Calculated properties

| Crystal | Case | Functional | Remark | Result |
|---|---|---|---|---|
| Sn_Ta in a-Ta39Al14N47 | mean of the per-site values | PBEsol on r²SCAN geometries | not checked against measurements; a learned potential made the glass; some hops don't start from their lowest state; sites were chosen for an easy hop of the host's atom | binding energy to a neighbouring Ta vacancy (positive if they attract) 0.19 eV; barrier to hop into a neighbouring Ta vacancy 0.53 eV; activation energy of the vacancy hop relative to Ta's own (barrier difference less binding) -1.17 eV |
| Li_Ta in a-Ta4N | mean of the per-site values | RPBE on r²SCAN geometries | not checked against measurements; a learned potential made the glass; only 2 sites gave a value; sites were chosen for an easy hop of the host's atom | binding energy to a neighbouring Ta vacancy (positive if they attract) -0.18 eV; barrier to hop into a neighbouring Ta vacancy 0.24 eV |
| Sb_Ta in a-Ta75Si25 | mean of the per-site values | RPBE on r²SCAN geometries | not checked against measurements; a learned potential made the glass; only 2 sites gave a value; sites were chosen for an easy hop of the host's atom | binding energy to a neighbouring Ta vacancy (positive if they attract) 0.33 eV |
| P on Ta's site in amorphous Cu50Ta50 | mean over sites | PBEsol on r²SCAN geometries | not checked against measurements; a learned potential made the glass; some hops differ from the host atom's; only 1 site gave a value; sites were chosen for an easy hop of the host's atom | binding energy to a neighbouring Ta vacancy (positive if they attract) -0.02 eV |
| V substituting for Ta in amorphous Ta50N32O18 | mean of the per-site values | r²SCAN | not checked against measurements; a learned potential made the glass; sites were chosen for an easy hop of the host's atom | binding energy to a neighbouring Ta vacancy (positive if they attract) -0.26 eV; activation energy of the vacancy hop relative to Ta's own (barrier difference less binding) -0.20 eV |
| B_Ta in a-Cu50Ta50 | mean of the per-site values | r²SCAN | not checked against measurements; a learned potential made the glass; some hops don't start from their lowest state; some hops differ from the host atom's; only 1 site gave a value; sites were chosen for an easy hop of the host's atom | binding energy to a neighbouring Ta vacancy (positive if they attract) -0.65 eV |
| Si on Ta's site in amorphous Ni50Ta50 | mean over sites | PBEsol on r²SCAN geometries | not checked against measurements; a learned potential made the glass; some hops differ from the host atom's; only 2 sites gave a value; sites were chosen for an easy hop of the host's atom | binding energy to a neighbouring Ta vacancy (positive if they attract) -0.16 eV |